reaction Rh(MeCp)(chd)* → Rh(cyclo[CH2CHCHCHCHCH])(MeCp)* + H* on Rh(211) precovered with 11.2 H per nm², 1.78 nm² cell, chd: 1,3-cyclohexadiene | optB88-vdW//rev-vdW-DF2 (remark: the same calculation in rev-vdW-DF2 missed its lab check on clean surfaces' barriers; the barrier may be too low, as DFT didn't follow the whole path; DFT didn't follow the whole path; the clean surface's value is doubtful; it binds differently on the clean surface) | transition-state energy relative to that on the clean surface, both referenced to the gas phase: 1.07 eV
the reaction NiCp(NO)* → Ni(NO)* + (Cp)* on Si-terminated NiSi2(111) precovered with 7.8 Cl per nm², 1.15 nm² cell | r²SCAN+rVV10//rev-vdW-DF2 (remark: the same calculation in rev-vdW-DF2 missed its lab check on clean surfaces' barriers; the surface itself rearranges; the layer rearranges into a higher form than its reference, and a lower one may exist; the clean surface was searched harder than the layer; only an estimate, as no saddle converged; it binds differently on the clean surface) | transition-state energy relative to that on the clean surface, both referenced to the gas phase: 2.29 eV
SiH2I–I bond-breaking step SiH2I2* → SiH2I* + I* on Si-terminated t-MoSi2(112) with 1.8 C6H6 nm⁻² preadsorbed, 1.65 nm² cell | RPBE//rev-vdW-DF2 (remark: the clean surface's cell may differ in width) | transition-state energy relative to that on the clean surface, both referenced to the gas phase: 0.29 eV
surface reaction NH3(ads) → NH2(ads) + H(ads) on Cp-covered Ir(111) (1.9 Cp nm⁻²), 1.61 nm² cell | optB88-vdW//rev-vdW-DF2 (remark: the same calculation in rev-vdW-DF2 missed its lab check on clean surfaces' barriers; the layer has a lower arrangement that the search missed; the clean surface's cell may differ in width) | transition-state energy relative to that on the clean surface, both referenced to the gas phase: 0.16 eV
surface reaction CH3CH2OH(ads) → CH2CH2OH(ads) + H(ads) on Cp-covered Ru(0001) (1.9 Cp nm⁻²), 1.59 nm² cell | optB88-vdW//rev-vdW-DF2 (remark: the same calculation in rev-vdW-DF2 missed its lab check on clean surfaces' barriers; the clean surface's cell may differ in width) | transition-state energy relative to that on the clean surface, both referenced to the gas phase: 0.28 eV
the reaction MoOCl4* → MoOCl3* + Cl* on Si-terminated Mo3Si(110) precovered with 14.8 H per nm², 1.35 nm² cell | r²SCAN+rVV10//rev-vdW-DF2 (remark: the same calculation in rev-vdW-DF2 missed its lab check on clean surfaces' barriers; the saddle has no imaginary mode on a rigid slab; the layer rearranges into a higher form than its reference, and a lower one may exist) | transition-state energy relative to that on the clean surface, both referenced to the gas phase: 0.20 eV
the reaction TiI4* → TiI3* + I* on Si-terminated C54-TiSi2(111) precovered with 5.9 I per nm², 1.36 nm² cell | rev-vdW-DF2 (remark: this method missed its lab check on clean surfaces' barriers; the layer has a lower arrangement that the search missed; the surface itself rearranges; only an estimate, as no saddle converged; it binds differently on the clean surface; the clean surface's value is doubtful) | transition-state energy relative to that on the clean surface, both referenced to the gas phase: 3.28 eV
reaction CoCp(CO)2* → CoCp(CO)* + CO* on Co/Si-terminated CoSi(100) precovered with 6.4 Cl per nm², 1.56 nm² cell | rev-vdW-DF2 (remark: this method missed its lab check on clean surfaces' barriers; the barrier may be too high, as the path starts above the reactants' lowest state) | transition-state energy relative to that on the clean surface, both referenced to the gas phase: 1.62 eV
reaction NiCp(NO)* → Ni(cyclo[CCHCHCHCH])(NO)* + H* on Ni/Si-terminated NiSi(111) precovered with 2.6 Si per nm², 1.16 nm² cell | RPBE//rev-vdW-DF2 (remark: it binds differently on the clean surface) | transition-state energy relative to that on the clean surface, both referenced to the gas phase: 0.42 eV
the reaction RuCl4* → RuCl3* + Cl* on Ru/Si-terminated CsCl-type RuSi(110) precovered with 4.1 N(CH3)2 per nm², 0.97 nm² cell | RPBE//rev-vdW-DF2 (remark: the saddle has no imaginary mode on a rigid slab; the surface itself rearranges; the layer rearranges into a higher form than its reference, and a lower one may exist) | transition-state energy relative to that on the clean surface, both referenced to the gas phase: 3.58 eV
decomposition Mo((CH3)3CN)2(N(CH3)2)2(a) → Mo(CH3C(CH2)(CH3)N)((CH3)3CN)(N(CH3)2)2(a) + H(a) on pre-covered Mo(110), 5.7 CH3 nm⁻², 1.75 nm² cell | r²SCAN+rVV10//rev-vdW-DF2 (remark: the same calculation in rev-vdW-DF2 missed its lab check on clean surfaces' barriers; getting through the layer probably has a higher barrier; it binds differently on the clean surface) | transition-state energy relative to that on the clean surface, both referenced to the gas phase: 4.15 eV
the reaction RuCl2(CO)3* → RuCl2(CO)2* + CO* on Al-terminated RuAl(100) precovered with 5.6 CH3 per nm², 1.07 nm² cell | RPBE//rev-vdW-DF2 (remark: the layer rearranges into a higher form than its reference, and a lower one may exist; it binds differently on the clean surface) | transition-state energy relative to that on the clean surface, both referenced to the gas phase: 2.88 eV
reaction PtCl2(CO)2* → PtCl2(CO)* + CO* on Si-terminated PtSi(011) (axes b < a < c) precovered with 17.7 Pt per nm², 1.58 nm² cell | r²SCAN+rVV10//rev-vdW-DF2 (remark: the same calculation in rev-vdW-DF2 missed its lab check on clean surfaces' barriers; the surface itself rearranges; the clean surface's value is doubtful) | transition-state energy relative to that on the clean surface, both referenced to the gas phase: -0.97 eV
reaction Ni(dmap)2* → Ni(CH3N(CH3)CH2C(CH3)O)(dmap)* + H* on Al/Ni-terminated NiAl(110) precovered with 21.9 Ni per nm², 1.64 nm² cell, dmap: 1-dimethylamino-2-propoxide | r²SCAN+rVV10//rev-vdW-DF2 (remark: the same calculation in rev-vdW-DF2 missed its lab check on clean surfaces' barriers; may include the slab's own magnetism; the clean surface was searched harder than the layer; it binds differently on the clean surface) | transition-state energy relative to that on the clean surface, both referenced to the gas phase: -1.38 eV
reaction Co(tmeda)Cl2* → Co(CH3N(CH3)CH2CHN(CH3)CH3)Cl2* + H* on Si-terminated CoSi2(111) precovered with 16.1 Si per nm², 1.49 nm² cell, tmeda: tetramethylethylenediamine | rev-vdW-DF2 (remark: this method missed its lab check on clean surfaces' barriers; the clean surface was searched harder than the layer; only an estimate, as no saddle converged; a reactant or product has no intact minimum; the clean surface's value is doubtful; it binds differently on the clean surface) | transition-state energy relative to that on the clean surface, both referenced to the gas phase: 0.64 eV
reaction Si2Cl6* → SiCl2SiCl3* + Cl* on Ni-terminated δ-Ni2Si(100) (axes b < a < c) precovered with 13.4 Si per nm², 1.05 nm² cell | rev-vdW-DF2 (remark: this method missed its lab check on clean surfaces' barriers; the saddle is mainly another motion than the bond's breaking; it binds differently on the clean surface; the clean surface's value is doubtful) | transition-state energy relative to that on the clean surface, both referenced to the gas phase: 0.67 eV